r²SCAN on r²SCAN+rVV10 geometries predicts that a surface N atom (bonded to 3 Si; 2.0 Å below the adsorbate-free surface's top heavy atom; N-Si 1.75 to 1.77 Å) beside intact adsorbed aniline on clean β-Si<sub>3</sub>N<sub>4</sub>(10-10) slab (θ = 0.76 nm⁻²) (remark: at best metastable, as a reacted form is lower; a bond of the surface opens) has a ground-state q<sub>Bader</sub>(N) of -2.31 e and a Bader charge of N with the core hole (hole charge included) of -1.75 e.
r²SCAN on r²SCAN+rVV10 geometries predicts that an N atom (bonded to 2 C and Zr) of intact adsorbed ZrCp(NMe2)3 on adsorbate-free W (110) facet (θ = 0.88 nm⁻²) (remark: partly dissociated, with a bond stretched by over 18%) has a ground-state q<sub>Bader</sub>(N) of -1.27 e.